DFT results

According to r2SCAN with HSE06 band edges, As on S's site in BiIrS in P213 has a (0/-) charge transition level above the VBM of 0.03 eV and a (0/-) charge transition level below the CBM of 1.38 eV.